Simulation summary

Task: estimate the r2SCAN, against HSE06's band edges result for an interstitial hydrogen atom (H(i)) in tetragonal ZnAu2SiTe4 (I-4, no. 82).
Answer: donor transition level below the conduction band minimum 0.35 eV, acceptor energy level E_A measured from the top of the valence band 0.24 eV, depth of the defect's deepest level from the nearer band edge 0.24 eV and defect formation energy of interstitial hydrogen in the +1 charge state for E_F at the top of the valence band 1.32 eV

Q: What does r2SCAN, against HSE06's band edges give for an interstitial chlorine atom (Cl(i)) in monoclinic Al2GeO5 (C2/c, no. 15)?
A: The donor transition level below the conduction band minimum is 2.27 eV, the acceptor energy level E_A measured from the top of the valence band is 3.91 eV and the depth of the defect's deepest level from the nearer band edge is 2.27 eV.

Q: What does r2SCAN, against HSE06's band edges give for an interstitial hydrogen atom (H(i)) in trigonal Ca2SnTe3 (P-3m1, no. 164)?
A: The donor transition level below the conduction band minimum is 0.93 eV, the acceptor energy level E_A measured from the top of the valence band is 0.31 eV, the depth of the defect's deepest level from the nearer band edge is 0.31 eV and the defect formation energy of interstitial hydrogen in the +1 charge state for E_F at the top of the valence band is 1.56 eV.

Q: What does r2SCAN, against HSE06's band edges give for an interstitial lithium atom (Li(i)) in low quartz (SiO2)?
A: The donor transition level below the conduction band minimum is 1.41 eV and the depth of the defect's deepest level from the nearer band edge is 1.41 eV.

Task: estimate the r2SCAN, against HSE06's band edges result for nitrogen substituting for oxygen (NO) in rhombohedral Zn2Ga2O5 (R3m, no. 160).
Answer: donor transition level below the conduction band minimum 2.50 eV, depth of the defect's deepest level from the nearer band edge 0.83 eV, acceptor energy level E_A measured from the top of the valence band 2.17 eV, classical energy barrier to non-radiative capture at the defect 0.59 eV and acceptor-related emission peak energy 1.37 eV

Q: What does r2SCAN+rVV10, against HSE06's band edges give for As on Se's site in Mg3In4Se9 (C2)?
A: The donor transition level below the conduction band minimum is 1.31 eV, the acceptor energy level E_A measured from the top of the valence band is 1.31 eV, the depth of the defect's deepest level from the nearer band edge is 0.88 eV, the acceptor-related emission peak energy is 0.86 eV and the classical energy barrier to non-radiative capture at the defect is 0.40 eV.

Task: estimate the r2SCAN, against HSE06's band edges result for interstitial H in CuBe2InTe4 (I-42m).
Answer: donor transition level below the conduction band minimum 1.02 eV, acceptor energy level E_A measured from the top of the valence band 0.54 eV, depth of the defect's deepest level from the nearer band edge 0.54 eV and defect formation energy of interstitial hydrogen in the +1 charge state for E_F at the top of the valence band 1.49 eV

Q: What does r2SCAN, against HSE06's band edges give for interstitial Cu in orthorhombic BeSiN2 (Pna21)?
A: The donor transition level below the conduction band minimum is 1.01 eV and the depth of the defect's deepest level from the nearer band edge is 1.06 eV.

Task: estimate the r2SCAN, against HSE06's band edges result for an interstitial argon atom (Ar(i)) in triclinic BaSi5BO2N7 (P1, no. 1).
Answer: donor transition level below the conduction band minimum 4.33 eV, acceptor energy level E_A measured from the top of the valence band 4.72 eV and depth of the defect's deepest level from the nearer band edge 1.11 eV

Q: What does r2SCAN, against HSE06's band edges give for N on O's site in YPO4 (P21/c)?
A: The donor transition level below the conduction band minimum is 5.88 eV, the depth of the defect's deepest level from the nearer band edge is 2.77 eV, the acceptor energy level E_A measured from the top of the valence band is 2.77 eV, the classical energy barrier to non-radiative capture at the defect is 2.07 eV and the acceptor-related emission peak energy is 3.43 eV.

Q: What does r2SCAN+rVV10, against HSE06's band edges give for Cd on In's site in SrIn2S4 (Cccm)?
A: The donor transition level below the conduction band minimum is 2.51 eV, the acceptor energy level E_A measured from the top of the valence band is 0.75 eV, the acceptor-related emission peak energy is 2.15 eV and the classical energy barrier to non-radiative capture at the defect is 2.44 eV.

Task: estimate the r2SCAN+rVV10, against HSE06's band edges result for an interstitial hydrogen atom (H(i)) in tetragonal AgCu2TaTe4 (P-42m, no. 111).
Answer: donor transition level below the conduction band minimum 1.27 eV, acceptor energy level E_A measured from the top of the valence band 0.83 eV, depth of the defect's deepest level from the nearer band edge 0.83 eV and defect formation energy of interstitial hydrogen in the +1 charge state for E_F at the top of the valence band 1.40 eV

Q: What does r2SCAN, against HSE06's band edges give for phosphorus substituting for sulfur (PS) in orthorhombic LiZn2AlS4 (Pmn21, no. 31)?
A: The donor transition level below the conduction band minimum is 3.65 eV, the acceptor energy level E_A measured from the top of the valence band is 1.78 eV, the depth of the defect's deepest level from the nearer band edge is 1.78 eV, the acceptor-related emission peak energy is 1.78 eV and the classical energy barrier to non-radiative capture at the defect is 1.28 eV.

Q: What does r2SCAN, against HSE06's band edges give for C on N's site in LiMgN (Pnma)?
A: The donor transition level below the conduction band minimum is 2.64 eV, the acceptor energy level E_A measured from the top of the valence band is 1.72 eV, the depth of the defect's deepest level from the nearer band edge is 1.72 eV, the acceptor-related emission peak energy is 1.16 eV and the classical energy barrier to non-radiative capture at the defect is 0.56 eV.

Q: What does r2SCAN, against HSE06's band edges give for an interstitial copper atom (Cu(i)) in orthorhombic GaAl3N4 (Pmn21, no. 31)?
A: The donor transition level below the conduction band minimum is 0.93 eV and the depth of the defect's deepest level from the nearer band edge is 0.93 eV.

Q: What does a hydrogen-like model (on r2SCAN's band mass) give for interstitial H in BeCN2 (Cmc21) (remark: a hydrogen-like estimate)?
A: The donor transition level below the conduction band minimum is 0.13 eV and the depth of the defect's deepest level from the nearer band edge is 0.13 eV.